DFT results

- titanium orthosilicate (TiSiO4) (space group P21/c), (010)-oriented surface, 8.8 Å thick film: PBEsol surface energy 0.87 J/m²
- Sb1 Sc1 Sr1 (space group P4/nmm), (100)-oriented surface, 9.0 Å thick film: r2SCAN+SOC (remark: doubtful: it includes the strain energy of another functional's geometry) surface energy 0.81 J/m²
- Hf1 O4 W1 (space group I41md), (110)-oriented surface, 9.6 Å thick film: HSE06 (remark: doubtful: it includes the strain energy of another functional's geometry) surface energy 1.14 J/m²
- Bi2 N1 Ti6 (space group P-3m1), (0001)-oriented surface, 19.2 Å thick film: r²SCAN surface energy 1.52 J/m²
- As4 In5 P1 (space group I4/mmm), (100)-oriented surface, 7.9 Å thick film: PBEsol surface energy 0.59 J/m²
- Ag1 Mg2 Ni1 (space group Fm-3m), (110)-oriented surface, 4.5 Å thick film: PBEsol surface energy 1.04 J/m²
- Co3 Ni2 Pt1 (space group C2/m), (110)-oriented surface, 9.7 Å thick film: HSE12s (remark: doubtful: it includes the strain energy of another functional's geometry) surface energy 1.79 J/m²
- Ag8 Au2 In1 (space group C2/m), (001)-oriented surface, 12.5 Å thick film: AM05 (remark: doubtful: it includes the strain energy of another functional's geometry) surface energy 1.33 J/m²
- Ca6Sn2O (space group Fm-3m), (111) surface, 22.5 Å film: revTPSS (remark: doubtful: it includes the strain energy of another functional's geometry) surface energy 0.91 J/m²
- Ge1 Nb3 Si2 Ti3 (space group P-62m), (10-10)-oriented surface, 5.9 Å thick film: HSE06 (remark: doubtful: it includes the strain energy of another functional's geometry) surface energy 2.84 J/m²
- Mg2Ga (space group R32), (10-10) surface, 6.2 Å film: AM05 (remark: doubtful: it includes the strain energy of another functional's geometry) surface energy 0.84 J/m²
- F6 K1 U1 (space group R-3), (11-20)-oriented surface, 11.5 Å thick film: PBEsol surface energy 0.04 J/m²
- gallium(III) antimonide (GaSb) (space group R-3m), (10-11)-oriented surface, 11.1 Å thick film: r2SCAN+SOC (remark: doubtful: it includes the strain energy of another functional's geometry) surface energy 0.95 J/m²
- LaO3 (space group Cmcm), (001) surface, 4.2 Å film: PBEsol surface energy 0.53 J/m²
- N3 Y4 (space group R-3m), (11-20)-oriented surface, 8.6 Å thick film: PBEsol surface energy 1.91 J/m²
- Ge6 Ni1 Y2 (space group Amm2), (010)-oriented surface, 7.9 Å thick film: PBEsol surface energy 1.16 J/m²
- β-SrHN, (010)-oriented surface, 7.8 Å thick film: vdW-DF-cx (remark: doubtful: it includes the strain energy of another functional's geometry) surface energy 0.86 J/m²
- In1 Se3 Y4 (space group I4/mmm), (100)-oriented surface, 5.8 Å thick film: r²SCAN surface energy 0.64 J/m²
- Ag2 Al1 Ti1 (space group P4/mmm), (110)-oriented surface, 8.4 Å thick film: HSE06 (remark: doubtful: it includes the strain energy of another functional's geometry) surface energy 1.21 J/m²
- half-Heusler CaAuBi, (110)-oriented surface, 14.5 Å thick film: PET-OMAD-S (machine-learned potential) surface energy 0.69 J/m²
- Ca1 Ir4 Si2 (space group P42/mnm), (001)-oriented surface, 5.7 Å thick film: PBEsol surface energy 2.36 J/m²
- Al1 Nb1 Ni1 Ru1 (space group I-4m2), (100)-oriented surface, 6.0 Å thick film: PET-OMat-S (machine-learned potential) surface energy 2.15 J/m²
- Ca2CuFeO3S (space group P4/nmm), (100) surface, 7.5 Å film: PBEsol surface energy 0.80 J/m²
- Al1 Cu1 Ni2 (space group I4/mmm), (100)-oriented surface, 5.6 Å thick film: PBEsol surface energy 2.27 J/m²
- Au4 Cu1 Mg2 Sn1 (space group R-3m), (10-10)-oriented surface, 6.6 Å thick film: HSE06 (remark: doubtful: it includes the strain energy of another functional's geometry) surface energy 0.89 J/m²
- Al1 As3 Ga2 (space group P31m), (10-10)-oriented surface, 6.0 Å thick film: PET-MAD-S 1.6 (machine-learned potential) surface energy 0.73 J/m²
- Co2 Cu1 Sc4 (space group R-3m), (0001)-oriented surface, 14.1 Å thick film: HISS (remark: doubtful: it includes the strain energy of another functional's geometry) surface energy 1.21 J/m²
- Ag1 Cl5 Na4 (space group R-3m), (11-20)-oriented surface, 4.0 Å thick film: PBEsol surface energy 0.28 J/m²
- Cu1 Ni1 Te1 (space group F-43m), (110)-oriented surface, 6.1 Å thick film: MACE-MPA-0 (machine-learned potential) surface energy 0.60 J/m²
- ScHf2Zn9 (space group C2/m), (100) surface, 12.5 Å film: LDA (remark: doubtful: it includes the strain energy of another functional's geometry) surface energy 2.10 J/m²
- Ba1 S3 Sc2 (space group P-3m1), (11-20)-oriented surface, 5.7 Å thick film: r²SCAN surface energy 0.82 J/m²
- C1 Sc6 Si2 (space group Fm-3m), (111)-oriented surface, 15.0 Å thick film: PBEsol surface energy 1.34 J/m²